With DFT-r2SCAN, we obtain for Rb2SrTa2O7 [I4/mmm] a stiffness matrix element C11 of 291 GPa, a stiffness matrix element C12 of 57.4 GPa, a stiffness matrix element C13 of 39.9 GPa, a stiffness matrix element C33 of 113 GPa, a stiffness matrix element C44 of 25.7 GPa and a stiffness matrix element C66 of 83.6 GPa.
With DFT-r2SCAN, we obtain for La2YRhAl3Si2 [Amm2] a stiffness matrix element C11 of 176 GPa, a stiffness matrix element C12 of 72.9 GPa, a stiffness matrix element C13 of 55.4 GPa, a stiffness matrix element C22 of 99.1 GPa, a stiffness matrix element C23 of 58.0 GPa and a stiffness matrix element C33 of 142 GPa.
Calculations on CaCoSn [P4/nmm] with r2SCAN+rVV10 yield a stiffness matrix element C11 of 125 GPa, a stiffness matrix element C12 of 15.0 GPa, a stiffness matrix element C13 of 29.0 GPa, a stiffness matrix element C33 of 100 GPa, a stiffness matrix element C44 of 22.9 GPa and a stiffness matrix element C66 of 37.0 GPa.
Calculations on BaHf4S8 [R-3m] with r2SCAN+rVV10 yield a stiffness matrix element C11 of 126 GPa, a stiffness matrix element C12 of 27.9 GPa, a stiffness matrix element C13 of 19.1 GPa, a stiffness matrix element C33 of 55.0 GPa, a stiffness matrix element C44 of 17.4 GPa and a stiffness matrix element C14 of -7.4 GPa.
With r2SCAN+U, we obtain for Ca2Fe3Sb(PO4)6 [R3] a stiffness matrix element C15 of 1.8 GPa.
Calculations on CoP2 [P2_1/c] with DFT-r2SCAN yield a stiffness matrix element C11 of 370 GPa, a stiffness matrix element C12 of 54.1 GPa, a stiffness matrix element C13 of 84.5 GPa, a stiffness matrix element C22 of 454 GPa, a stiffness matrix element C23 of 56.0 GPa and a stiffness matrix element C33 of 379 GPa.
Calculations on AuSn5As4 [I4/mmm] with DFT-r2SCAN yield a stiffness matrix element C11 of 119 GPa, a stiffness matrix element C12 of 65.9 GPa, a stiffness matrix element C13 of 29.7 GPa, a stiffness matrix element C33 of 149 GPa, a stiffness matrix element C44 of 18.9 GPa and a stiffness matrix element C66 of 61.6 GPa.
With DFT-r2SCAN, we obtain for PtGa3 [Cmcm] a stiffness matrix element C44 of 43.9 GPa, a stiffness matrix element C55 of 73.8 GPa and a stiffness matrix element C66 of 21.9 GPa.
With DFT-r2SCAN, we obtain for Cu5Ge2Se7 [C2] a stiffness matrix element C46 of -0.5 GPa.
With DFT-r2SCAN, we obtain for DyNiGe2 [Cmcm] a stiffness matrix element C11 of 155 GPa, a stiffness matrix element C12 of 83.7 GPa, a stiffness matrix element C13 of 71.6 GPa, a stiffness matrix element C22 of 176 GPa, a stiffness matrix element C23 of 112 GPa and a stiffness matrix element C33 of 156 GPa.
With DFT-r2SCAN, we obtain for HoMg [Pm-3m] a stiffness matrix element C11 of 57.2 GPa, a stiffness matrix element C12 of 39.0 GPa and a stiffness matrix element C44 of 43.8 GPa.
Calculations on Tl2Ni(H2P2O7)2·2H2O [P-1] with r2SCAN+U+rVV10 yield a stiffness matrix element C24 of 1.3 GPa, a stiffness matrix element C25 of 6.5 GPa, a stiffness matrix element C26 of -6.3 GPa, a stiffness matrix element C34 of 3.8 GPa, a stiffness matrix element C35 of 5.8 GPa and a stiffness matrix element C36 of 0.2 GPa.
Calculations on Y2Ga2Al [C2/m] with DFT-r2SCAN yield a stiffness matrix element C46 of -1.2 GPa.
Calculations on Hf3Pd4Si4 [Immm] with DFT-r2SCAN yield a stiffness matrix element C44 of 90.8 GPa, a stiffness matrix element C55 of 88.3 GPa and a stiffness matrix element C66 of 110 GPa.
Calculations on Mg2VWO6 [P1] with r2SCAN+U yield a stiffness matrix element C11 of 322 GPa, a stiffness matrix element C12 of 139 GPa, a stiffness matrix element C13 of 118 GPa, a stiffness matrix element C22 of 304 GPa, a stiffness matrix element C23 of 133 GPa and a stiffness matrix element C33 of 295 GPa.
With DFT-r2SCAN, we obtain for Ti5VGa6 [Immm] a stiffness matrix element C44 of 118 GPa, a stiffness matrix element C55 of 88.7 GPa and a stiffness matrix element C66 of 116 GPa.